Within rigid-ion Morse (force field), rutile O2Sn ((100)-plane biaxial strain: -3.6%) is found to have a strain energy per atom of 33.25 meV atom⁻¹ and an avg. in-plane stress (+ = tension) of -12.68 GPa.
Within PBEsol, MgCu2SiTe4 (space group I-42m) is found to have a softest optical mode frequency at q = 0 (negative if unstable) of 44.02 1/cm.
GeSi7 (space group R3m) was studied in r2SCAN, where its softest optical mode frequency at q = 0 (negative if unstable) equals 82.56 1/cm, its Tr(κ_L)/3 at 300 K equals 74.07 W/(m K), its 300 K lattice thermal conductivity (LTC) transverse to the c axis equals 86.78 W/(m K), its phonon thermal conductivity along the c-axis at 300 K equals 48.65 W/(m K) and its direction-averaged lattice contribution to the thermal conductivity at 300 K with every element isotopically pure equals 82.90 W/(m K).
Al2Ru (space group Pnma) was studied in rSCAN, where its D(E) averaged from about 0.4 eV below to about 0.4 eV above E_F equals 0.364 states/eV per atom.
Nb3Ta2W (space group Cm) was studied in r2SCAN, where its E_form equals -0.01 eV per atom.
Within r2SCAN, MgY2GeO6 (space group R-3) is found to have a conduction-band effective mass of 2.41 m_e.
HfO8Sr6 (space group Fm-3m) was studied in PET-OMAD-S (machine-learned potential), where its G_H equals 60.09 GPa, its aggregate Young's modulus Y (VRH) equals 148.2 GPa, its single-crystal elastic constant C11 equals 177.0 GPa, its single-crystal elastic constant C12 equals 50.55 GPa, its single-crystal elastic constant C44 equals 58.10 GPa and its Poisson's ratio (Hill) equals 0.233.
Ir5Ni (space group P4/mmm) ((110)-plane biaxial strain: -1%) was studied in HSE12, where its D(E) averaged from about 0.2 eV below to about 0.2 eV above E_F equals 0.579 states/eV per atom, its strain energy per atom equals 5.797 meV atom⁻¹ and its avg. in-plane stress (+ = tension) equals -7.166 GPa.
La3PS2 (space group Immm) (on the lattice of Y3PS2) was studied in SevenNet-l3i5 (machine-learned potential), where its softest optical mode frequency at q = 0 (negative if unstable) equals 83.71 1/cm.
AlHfNiRu (space group F-43m) was studied in HSE06, where its softest optical mode frequency at q = 0 (negative if unstable) equals 183.0 1/cm.
Within r2SCAN, CdMg2Se5Zn2 (space group I-4m2) is found to have a conduction-band effective mass of 0.16 m_e.
Within SevenNet-l3i5 (machine-learned potential), BeTe (space group P4_2/mnm) (uniaxial strain ε = -1% along [110]) is found to have a strain energy per atom of 0.229 meV atom⁻¹ and a uniaxial stress σ (positive in tension) of -0.300 GPa.
LaLu3O6 (space group Pmn2_1) was studied in PBEsol (remark: without LO-TO splitting), where its top zone-centre optical mode equals 589 1/cm.
Within r²SCAN+SOC, Nb3Rh (space group Pm-3n) ((001)-plane biaxial strain: -0.75%) is found to have a D(E) averaged from about 0.2 eV below to about 0.2 eV above E_F of 0.664 states/eV per atom, a strain energy per atom of 2.739 meV atom⁻¹ and an avg. in-plane stress (+ = tension) of -3.460 GPa.
Within HSEsol, K2LiSb (space group R3m) (remark: without LO-TO splitting) is found to have a top zone-centre optical mode of 259 1/cm.
La2Ge2Se (space group R-3m) (at 6 GPa) was studied in r2SCAN, where its volume per atom equals 24.2 Å^3/atom.
Within rev-vdW-DF2, SnTi2 (space group I4/mmm) is found to have a D(E) averaged from about 0.2 eV below to about 0.2 eV above E_F of 1.175 states/eV per atom and an average band velocity magnitude at E_F of 1.941 10⁵ m/s.
Mg2CoO3 (space group P-3m1) was studied in PBEsol, where its volume per atom equals 9.2 Å^3/atom.
AgAuO2 (space group Cmcm) was studied in SevenNet-0 (machine-learned potential), where its E_form equals -0.05 eV per atom.
HfMg2Zn3 (space group P4/mmm) was studied in HSE06, where its D(E) averaged from about 0.2 eV below to about 0.2 eV above E_F equals 0.288 states/eV per atom, its G_H equals 39.14 GPa, its aggregate Young's modulus Y (VRH) equals 97.95 GPa, its single-crystal elastic constant C11 equals 98.01 GPa, its single-crystal elastic constant C12 equals 59.59 GPa and its single-crystal elastic constant C13 equals 50.25 GPa.
Cu2Se2SiTe2Zn (space group Fmm2) (uniaxial strain ε = +1% along [001]) was studied in PBEsol, where its volume per atom equals 23.3 Å^3/atom.
Mg3Te4Zn (space group Pmm2) was studied in r2SCAN, where its E_form equals -0.92 eV per atom.
OsPdBi (space group F-43m) was studied in HSE06, where its D(E) averaged from about 0.2 eV below to about 0.2 eV above E_F equals 0.444 states/eV per atom, its average band velocity magnitude at E_F equals 7.350 10⁵ m/s, its G_H equals 36.19 GPa, its aggregate Young's modulus Y (VRH) equals 100.8 GPa, its single-crystal elastic constant C11 equals 192.7 GPa and its single-crystal elastic constant C12 equals 137.2 GPa.
Within r²SCAN+D3(BJ)-ATM, AsBaBiO6 (space group P312) (remark: doubtful) is found to have a directionally averaged hole effective mass (harmonic mean) of 5.625 m_e.